Computed values

crystal; space group; case; functional; result
TiCu₃Al₂; P3̄m1; -; r2SCAN meta-GGA; average vacancy-set energy 0.89 eV
thortveitite-type In₂Si₂O₇; -; -; DD-RSH-CAM with spin-orbit coupling; theoretical DD-RSH-CAM Eg(min. direct) − Eg(fundamental) 0.20 eV
ordered InAs₀.₅P₀.₅; P4̄m2; -; HSE06 hybrid DFT; theoretical smallest valence-to-conduction band separation at the same k-point 0.82 eV
ZnMnTi2O6; R3; -; r2SCAN+U; average volume per atom 10.6 Å^3/atom
ferroelectric LiTaO₃ (022̄1) surface; -; -; r2SCAN meta-GGA; surface energy per unit area 1.39 J m⁻²
Mn6ZnGeN2; P4/mmm; -; r2SCAN meta-GGA; "maximum local magnetic moment 3.23 μ_B; saturation magnetization 0.01 T; abs(P(EF)) 5 %"
Ca7ZnTa32O88; C2; -; r2SCAN meta-GGA; formation energy per atom -3.17 eV/atom
Mg3Nb2O8; C2/m; -; r2SCAN meta-GGA; theoretical smallest valence-to-conduction band separation at the same k-point 4.94 eV
Al₆C₃N₂; R3̄m; neutral Al vacancy defect, Al-rich conditions; r2SCAN meta-GGA; E_f 2.44 eV
Li₄Ni₃MnFe₂W₂O₁₆; Cm; -; r2SCAN+U; "shear modulus 68 GPa; tensile modulus 175 GPa"
ZnRe₂O₈; P3̄m1; -; G0W0 from r2SCAN (with r2SCAN's spin-orbit coupling added); "theoretical direct bandgap Eg,dir (G0W0 with SOC) 6.85 eV; theoretical energy of the minimum direct gap above Eg in G₀W₀ with SO coupling 0.06 eV"
AgTe₅; Cmcm; -; r2SCAN meta-GGA; formation energy per atom 0.02 eV/atom